Computed values

| Compound | Space group | Theory | Remark | min. optical phonon freq. at Γ (imag. as negative) [cm-1] |
|---|---|---|---|---|
| Co1 Cr1 Rh2 | I4/mmm | PET-OMat-S (machine-learned potential) | - | 143.4 |
| Co1 Fe1 Mn2 | R3m | DFT (PBEsol) | - | 122.7 |
| C6 Ta1 V5 | C2/m | PET-OMAD-S (machine-learned potential) | - | 70.21 |
| ordered In0.5Ga0.5S0.75Se0.25 | Cm | SevenNet-0+D3(BJ) (machine-learned potential) | - | 32.83 |
| Bi2 F12 Mg1 | P-1 | PET-MAD-S 1.6+D3(BJ) (machine-learned potential) | - | 64.97 |
| Nb1 Ni4 P2 | P4_2/mnm | DFT (PBEsol) | - | 126.8 |
| Al1 N1 V2 | P6_3/mmc | DFT (PBEsol) | - | 105.2 |
| LaPd2GeSb | P4/nmm | PET-OMat-S (machine-learned potential) | - | 42.18 |
| Mo6 Ti1 | Fmmm | DFT (PBEsol) | - | 63.06 |
| Al2 Nb1 Ta2 | P4/mbm | PET-MAD-S 1.6 (machine-learned potential) | - | 82.92 |
| Ni1 O4 Ta1 | I4_1md | PET-OMat-S (machine-learned potential) | - | 90.49 |
| Al4 Co1 Cu1 Ru2 | P4mm | DFT (PBEsol) | - | 106.4 |
| In2 Mg1 Sr3 | P4/mmm | DFT (PBEsol) | - | 57.99 |
| As1 Au1 H1 La1 | P3m1 | DFT (PBEsol) | - | 90.26 |
| Fe3 Pt1 | I4/mmm | MACE-MPA-0 (machine-learned potential) | doubtful: it relaxed to a cell whose proportions differ from the given one's by over 8% | 88.08 |
| Co1 Ti4 Zn3 | P4/mmm | DFT (PBEsol) | - | 70.11 |
| Ag4 Au3 | C2/m | PET-OMat-S (machine-learned potential) | - | 20.36 |
| Ca1 Cu1 Ru1 Si2 | I-4m2 | PET-MAD-S 1.6 (machine-learned potential) | - | 165.2 |
| Cr1 Ir3 | Pmmn | PET-OMat-S (machine-learned potential) | - | 100.2 |
| Sr3Au2In7 | C2/m | PET-MAD-S 1.6 (machine-learned potential) | - | 33.92 |
| LiAuH2 | R-3m | DFT (PBEsol) | - | 238.7 |
| Al2 Ba1 Mg1 Si1 | Imm2 | DFT (PBEsol) | - | 112.6 |
| Hf3Ti3GeSi2 | P-62m | DFT (PBEsol) | - | 115.5 |
| Au2 P1 Sr1 | I-4m2 | BEEF-vdW | - | 53.50 |